DFT results

With harmonic transition-state theory on r2SCAN+rVV10//rev-vdW-DF2, we obtain for HCOOH* → CHOH* + O* on Ru(0001) with 1.3 2,3-dimethylbutadiene molecules per nm² preadsorbed (1.59 nm² cell, dmbd: 2,3-dimethylbutadiene) (remark: the same calculation in rev-vdW-DF2 missed its lab check on clean surfaces' barriers; any barrier to entering the layer is left out) a log10 of the reaction probability per collision from the gas (300 °C, if the layer doesn't block it) of -1.4.
With harmonic transition-state theory on rev-vdW-DF2, we obtain for the reaction Ni(tmeda)Cl2* → Ni(tmeda)Cl* + Cl* on Al/Ni-terminated NiAl(110) precovered with 5.5 C2H5 per nm² (1.64 nm² cell, tmeda: tetramethylethylenediamine) (remark: this method missed its lab check on clean surfaces' barriers; the layer has a lower arrangement that the search missed; the saddle has no imaginary mode on a rigid slab; the layer rearranges into a higher form than its reference, and a lower one may exist; the search may have missed a lower arrangement of the layer; any barrier to entering the layer is left out; may be too fast, as any rise to the separated fragments isn't counted) a log10 of the reaction probability per collision from the gas (300 °C, if the layer doesn't block it) of -0.4.
Calculations on the reaction Ni(iPr-dad)2* → Ni(iPr-dad)* + iPr-dad* on Ni/Si-terminated NiSi(111) precovered with 0.6 iPr-dad per nm² (1.54 nm² cell, iPr-dad: 1,4-diisopropyl-1,4-diazabutadiene) with harmonic transition-state theory on optB88-vdW//rev-vdW-DF2 (remark: the same calculation in rev-vdW-DF2 missed its lab check on clean surfaces' barriers; the layer rearranges into a higher form than its reference, and a lower one may exist; any barrier to entering the layer is left out; DFT didn't follow the whole path; may be too fast, as any rise to the separated fragments isn't counted) yield a log10 of the reaction probability per collision from the gas (300 °C, if the layer doesn't block it) of -0.3.
With harmonic transition-state theory on r2SCAN+rVV10//rev-vdW-DF2, we obtain for the reaction SiH2Cl2* → SiH2Cl* + Cl* on Co/Si-terminated CoSi(100) precovered with 0.6 iPr-dad per nm² (1.56 nm² cell, iPr-dad: 1,4-diisopropyl-1,4-diazabutadiene) (remark: the same calculation in rev-vdW-DF2 missed its lab check on clean surfaces' barriers; the barrier may be far too high, as the path may not begin at the reactant's lowest pose; the slab's lower magnetic state isn't used) a log10 of the reaction probability per collision from the gas (300 °C, if the layer doesn't block it) of 0.0.
Calculations on the reaction Rh(C2H4)2(Cp)* → Rh(C2H4)2* + (Cp)* on Rh(211) precovered with 11.2 H per nm² (in-plane cell area 1.78 nm²) with harmonic transition-state theory on optB88-vdW//rev-vdW-DF2 (remark: the same calculation in rev-vdW-DF2 missed its lab check on clean surfaces' barriers; no saddle, as the path falls straight to the products; may be too fast, as any rise to the separated fragments isn't counted) yield a log10 of the reaction probability per collision from the gas (300 °C, if the layer doesn't block it) of 0.0.
Calculations on SiH2Cl2* dissociation to SiHCl2* + H* on the Ru/Si termination of CsCl-type RuSi(110), Cl-precovered at 7.2 nm⁻² (in-plane cell area 0.97 nm²) with harmonic transition-state theory on rev-vdW-DF2 (remark: this method missed its lab check on clean surfaces' barriers; the surface itself rearranges) yield a log10 of the reaction probability per collision from the gas (300 °C, if the layer doesn't block it) of -2.3.
Calculations on the reaction Ir(CH2CHCHCH2)(Cp)* → Ir(CH2CHCCH2)(Cp)* + H* on Ir(211) precovered with 7.7 CO per nm² (in-plane cell area 1.82 nm²) with harmonic transition-state theory on RPBE//rev-vdW-DF2 (remark: may be too fast, as any rise to the separated fragments isn't counted) yield a log10 of the reaction probability per collision from the gas (300 °C, if the layer doesn't block it) of -17.7.
With harmonic transition-state theory on RPBE//rev-vdW-DF2, we obtain for the splitting of surface-bound NiCl2 into adsorbed NiCl and one chlorine adatom on the silicon-terminated (111) face of NiSi2 precovered with 6.1 iodine atoms per square nanometer (in-plane cell area 1.15 nm²) (remark: any barrier to entering the layer is left out; further bonds break past the saddle) a log10 of the reaction probability per collision from the gas (300 °C, if the layer doesn't block it) of 0.0.
With harmonic transition-state theory on r2SCAN+rVV10//rev-vdW-DF2, we obtain for the reaction CH3CH(CH3)OH* → CH3CH(CH3)O* + H* on Mo(110) precovered with 5.3 Br per nm² (1.12 nm² cell) (remark: the same calculation in rev-vdW-DF2 missed its lab check on clean surfaces' barriers; any barrier to entering the layer is left out; may be too fast, as any rise to the separated fragments isn't counted) a log10 of the reaction probability per collision from the gas (300 °C, if the layer doesn't block it) of -0.1.
With harmonic transition-state theory on optB88-vdW//rev-vdW-DF2, we obtain for the reaction Si3H8* → SiH3SiHSiH3* + H* on Si-terminated IrSi(011) (axes b < a < c) precovered with 2.5 CH2CHCH2 per nm² (1.57 nm² cell) (remark: the same calculation in rev-vdW-DF2 missed its lab check on clean surfaces' barriers; the layer rearranges into a higher form than its reference, and a lower one may exist) a log10 of the reaction probability per collision from the gas (300 °C, if the layer doesn't block it) of -8.9.
With harmonic transition-state theory on r2SCAN+rVV10//rev-vdW-DF2, we obtain for the CO* → C* + O* step on the Al/Co-terminated CoAl(110) surface at a CO precoverage of 6.6 per nm² (in-plane cell area 0.91 nm²) (remark: the same calculation in rev-vdW-DF2 missed its lab check on clean surfaces' barriers; the layer rearranges into a higher form than its reference, and a lower one may exist; any barrier to entering the layer is left out; the slab's lower magnetic state isn't used) a log10 of the reaction probability per collision from the gas (300 °C, if the layer doesn't block it) of -1.8.
With harmonic transition-state theory on rev-vdW-DF2, we obtain for Nb(CH3)3Cl2* → Nb(CH3)3Cl* + Cl* on Si-terminated NbSi2(10-12) with 13.7 Si/nm² preadsorbed (in-plane cell area 1.53 nm²) (remark: this method missed its lab check on clean surfaces' barriers; the layer has a lower arrangement that the search missed; the barrier may be too high, as the path starts above the reactants' lowest state; may be too fast, as any rise to the separated fragments isn't counted) a log10 of the reaction probability per collision from the gas (300 °C) of -6.0.
With harmonic transition-state theory on r2SCAN+rVV10//rev-vdW-DF2, we obtain for the splitting of surface-bound MoO2Br2 into adsorbed MoO2Br and one bromine adatom on the silicon-terminated (110) face of Mo3Si precovered with 17.7 molybdenum atoms per square nanometer (in-plane cell area 1.35 nm²) (remark: the same calculation in rev-vdW-DF2 missed its lab check on clean surfaces' barriers; may be too fast, as any rise to the separated fragments isn't counted) a log10 of the reaction probability per collision from the gas (300 °C) of 0.0.
With harmonic transition-state theory on r2SCAN+rVV10//rev-vdW-DF2, we obtain for the dissociation of adsorbed Si3H8 into adsorbed SiH3SiH2SiH2 and H on I-covered, Si-terminated tetragonal MoSi2(112) (5.6 I nm⁻²) (in-plane cell area 1.24 nm²) (remark: the same calculation in rev-vdW-DF2 missed its lab check on clean surfaces' barriers; the barrier may be far too high, as the path may not begin at the reactant's lowest pose; the surface itself rearranges; the layer rearranges into a higher form than its reference, and a lower one may exist; the search may have missed a lower arrangement of the layer) a log10 of the reaction probability per collision from the gas (300 °C, if the layer doesn't block it) of -10.6.
Calculations on the reaction Ti(CH3)Cl3* → Ti(CH3)Cl2* + Cl* on Al-terminated γ-TiAl(110) precovered with 8.8 Cl per nm² (in-plane cell area 1.37 nm²) with harmonic transition-state theory on rev-vdW-DF2 (remark: this method missed its lab check on clean surfaces' barriers; the surface itself rearranges; counts from the reactant's rearranged layer; the top may be too high, as its layer is in a higher form than the reactant's; the search may have missed a lower arrangement of the layer; may include a further rebuilding of the surface; the layer is metastable; only an estimate, as no saddle converged; may be too fast, as any rise to the separated fragments isn't counted) yield a log10 of the reaction probability per collision from the gas (300 °C, if the layer doesn't block it) of -26.4.
With harmonic transition-state theory on rev-vdW-DF2, we obtain for the reaction Cu(P(CH3)3)(Cp)* → Cu(cyclo[CCHCHCHCH])(P(CH3)3)* + H* on Al-terminated θ-CuAl2(001) precovered with 3.3 (Cp) per nm² (in-plane cell area 1.83 nm²) (remark: this method missed its lab check on clean surfaces' barriers; the surface itself rearranges; the layer rearranges into a higher form than its reference, and a lower one may exist; the search may have missed a lower arrangement of the layer; any barrier to entering the layer is left out; may be too fast, as any rise to the separated fragments isn't counted) a log10 of the reaction probability per collision from the gas (300 °C, if the layer doesn't block it) of -7.8.
Calculations on the splitting of surface-bound AlCl3 into adsorbed AlCl2 and one chlorine adatom on the aluminum-terminated (110) face of Al3Ta precovered with 5.7 iodine atoms per square nanometer (in-plane cell area 1.4 nm²) with harmonic transition-state theory on optB88-vdW//rev-vdW-DF2 (remark: the same calculation in rev-vdW-DF2 missed its lab check on clean surfaces' barriers; any barrier to entering the layer is left out; may be too fast, as any rise to the separated fragments isn't counted) yield a log10 of the reaction probability per collision from the gas (300 °C, if the layer doesn't block it) of -0.1.
Calculations on the reaction AlH(CH3)2* → Al(CH3)2* + H* on Al-terminated RuAl(100) precovered with 3.1 (Cp) per nm² (1.61 nm² cell) with harmonic transition-state theory on RPBE//rev-vdW-DF2 (remark: any barrier to entering the layer is left out) yield a log10 of the reaction probability per collision from the gas (300 °C, if the layer doesn't block it) of -15.8.
With harmonic transition-state theory on RPBE//rev-vdW-DF2, we obtain for the reaction NiCp(NO)* → Ni(NO)* + (Cp)* on Ni-terminated δ-Ni2Si(100) (axes b < a < c) precovered with 5.7 CH3 per nm² (in-plane cell area 1.05 nm²) (remark: the layer rearranges into a higher form than its reference, and a lower one may exist; may be too fast, as any rise to the separated fragments isn't counted) a log10 of the reaction probability per collision from the gas (300 °C, if the layer doesn't block it) of -21.1.
Calculations on scission of SiCl3OH* into SiCl3* and OH* on Si-terminated WSi2 (112) in its tetragonal form, precovered with 12.9 O atoms per nm² (in-plane cell area 1.24 nm²) with harmonic transition-state theory on rev-vdW-DF2 (remark: this method missed its lab check on clean surfaces' barriers; the surface itself rearranges; may include a further rebuilding of the surface; only an estimate, as no saddle converged) yield a log10 of the reaction probability per collision from the gas (300 °C, if the layer doesn't block it) of -11.5.
Calculations on the reaction Co(iPr-amd)2* → Co(iPr-amd)* + iPr-amd* on Si-terminated CoSi2(111) precovered with 6.1 Co per nm² (1.49 nm² cell, iPr-amd: N,N'-diisopropylacetamidinate) with harmonic transition-state theory on r2SCAN+rVV10//rev-vdW-DF2 (remark: the same calculation in rev-vdW-DF2 missed its lab check on clean surfaces' barriers; DFT didn't follow the whole path; may be too fast, as any rise to the separated fragments isn't counted; may be bound too weakly, as this method favours another spin) yield a log10 of the reaction probability per collision from the gas (300 °C) of 0.0.
Calculations on the reaction H2* → 2 H* on Si-terminated PtSi(011) (axes b < a < c) precovered with 12.7 Pt per nm² (in-plane cell area 1.58 nm²) with harmonic transition-state theory on r2SCAN+rVV10//rev-vdW-DF2 (remark: the same calculation in rev-vdW-DF2 missed its lab check on clean surfaces' barriers; the layer has a lower arrangement that the search missed; the surface itself rearranges; counts from the reactant's rearranged layer; the layer is metastable) yield a log10 of the reaction probability per collision from the gas (300 °C) of 0.0.
With harmonic transition-state theory on RPBE//rev-vdW-DF2, we obtain for AlCl2F(ads) → AlCl2(ads) + F(ads) over F-precovered (11.7 per nm²) Al/Ir-terminated IrAl(110) (in-plane cell area 1.02 nm²) (remark: the layer has a lower arrangement that the search missed; the surface itself rearranges; the layer rearranges into a higher form than its reference, and a lower one may exist; may include a further rebuilding of the surface; any barrier to entering the layer is left out; only an estimate, as no saddle converged; may be too fast, as any rise to the separated fragments isn't counted) a log10 of the reaction probability per collision from the gas (300 °C, if the layer doesn't block it) of -15.9.
With harmonic transition-state theory on optB88-vdW//rev-vdW-DF2, we obtain for the reaction AlH3(N(CH3)3)* → AlH3* + N(CH3)3* on Al/Sc-terminated Al3Sc(111) precovered with 2.5 (MeCp) per nm² (in-plane cell area 2.03 nm²) (remark: the same calculation in rev-vdW-DF2 missed its lab check on clean surfaces' barriers; the surface itself rearranges; the layer rearranges into a higher form than its reference, and a lower one may exist; may include a further rebuilding of the surface; may be too fast, as any rise to the separated fragments isn't counted) a log10 of the reaction probability per collision from the gas (300 °C, if the layer doesn't block it) of -1.1.